Computed values

PET-OMat-S (machine-learned potential) run on Ba2InPO6 (Fm-3m, No. 225), biaxial ε∥ = +2.25%, (001) plane finished: E_strained − E_unstrained = 8.986 meV per atom, mean in-plane stress σ∥ (positive = tensile) = 4.744 GPa
MS0 run on Ca3AsBr3 (Pm-3m, No. 221) finished: volume per atom = 30 Å³/atom